Computed values

At the r²SCAN level, the neutral V(La) defect in Al2ZnLaSi (I4mm) (relative to the pure elements, supercell of 25 atoms) shows a defect formation energy of 3.27 eV. At the BEEF-vdW level, the neutral V(Zr) defect (site 2 of 2) in ordered Zr0.75Ti0.25N (P-1) (relative to the pure elements, supercell of 32 atoms) (remark: doubtful: it includes the strain energy of another functional's geometry) shows a defect formation energy of 2.27 eV. According to r²SCAN, the neutral V(Sn) defect (site 1 of 2) in SnCdKCs (Amm2) (relative to the pure elements, supercell of 32 atoms) (remark: doubtful) has a defect formation energy of 1.61 eV. At the MACE-MPA-0 (machine-learned potential) level, the neutral V(Ag) defect in Al4Cu2AgIr (P3m1) (relative to the pure elements, supercell of 32 atoms) shows a defect formation energy of 0.11 eV. At the LDA level, the neutral V(Ga) defect (site 3 of 3) in ordered In0.5Ga0.375Al0.125Se (P-42m) (relative to the pure elements, supercell of 32 atoms) (remark: doubtful: it includes the strain energy of another functional's geometry) shows a defect formation energy of 3.38 eV. According to MACE-MPA-0 (machine-learned potential), the neutral O(i) defect in ordered InAs0.4Sb0.6 (C2/m) (relative to the pure elements, supercell of 30 atoms) has a defect formation energy of -1.93 eV. According to r²SCAN+D3(BJ)-ATM, the neutral V(Cd) defect (site 2 of 2) in ZnCd2Mg3Se6 (P3m1) (relative to the pure elements, supercell of 48 atoms) (remark: doubtful: it includes the strain energy of another functional's geometry) has a defect formation energy of 3.90 eV. At the GGA-PBEsol level, the neutral V(Ag) defect (site 1 of 2) in ZnAg2FeO4 (P2/m) (relative to the pure elements, supercell of 32 atoms) (remark: doubtful) shows a defect formation energy of 0.92 eV.